First-principles data

Task: estimate the rev-vdW-DF2 result for the conversion of BH2N(C(CH3)(NCH(CH3)2))(CH(CH3)2) adsorbed on Co(0001) into surface-bound BHN(C(CH3)(NCH(CH3)2))(CH(CH3)2) and one hydrogen adatom (remark: not checked against measurements).
Answer: reaction energy (each species adsorbed separately) -0.04 eV

Task: estimate the r²SCAN+rVV10 result for the reaction MoOCl4 → MoOCl3* + Cl* at a full inhibitor layer of aniline (bound by aniline → C6H6N* + ½ H2; 2.6 per nm²) on bare Mo(110) (1.54 nm² cell) (remark: not checked against measurements; the inhibitors move aside, over an unknown barrier).
Answer: reaction energy (from the separated reactants to the adsorbed products) -1.88 eV